Calculated properties

* Sr2YCu2GaO7 (Ima2): r2SCAN calculated density 5.67 g/cm^3, energy above the lowest-energy combination of other phases -1 meV per atom, cohesive energy 5.31 eV atom⁻¹; vs measured: density = 5.678 g/cm³ (single crystal, 153 K, X-ray density, single-crystal X-ray diffraction)
* Sr3ZnSb2O9 (No. 164): r2SCAN calculated density 6.18 g/cm^3, energy above the lowest-energy combination of other phases 21 meV per atom, cohesive energy 4.82 eV atom⁻¹
* Mg2Al2S5 (magnesium aluminum sulfide) (No. 164): r²SCAN+rVV10 calculated density 2.44 g/cm^3, energy above the lowest-energy combination of other phases 29 meV per atom, cohesive energy 4.39 eV atom⁻¹
* intermetallic Hf5Co (No. 63): r2SCAN calculated density 13.18 g/cm^3, energy above the lowest-energy combination of other phases 111 meV per atom, cohesive energy 6.12 eV atom⁻¹, density of states at the Fermi level 0.92 per eV per atom
* chalcopyrite ZnGeP2 (I-42d): r2SCAN calculated density 4.17 g/cm^3, energy above the lowest-energy combination of other phases -40 meV per atom, cohesive energy 3.32 eV atom⁻¹; vs measured: density = 4.17 g/cm³ (chalcopyrite)
* Y2CuS (yttrium copper sulfide) (No. 63): r2SCAN calculated density 5.27 g/cm^3, energy above the lowest-energy combination of other phases -13 meV per atom, cohesive energy 5.05 eV atom⁻¹, density of states at the Fermi level 0.50 per eV per atom
* TaNb2O6 (tantalum niobium oxide) (No. 136): r2SCAN calculated density 7.19 g/cm^3, energy above the lowest-energy combination of other phases 37 meV per atom, cohesive energy 7.02 eV atom⁻¹, density of states at the Fermi level 0.24 per eV per atom
* Cu2Ga2TeS3 (No. 5): r²SCAN+rVV10 calculated density 5.01 g/cm^3, energy above the lowest-energy combination of other phases 40 meV per atom, cohesive energy 3.83 eV atom⁻¹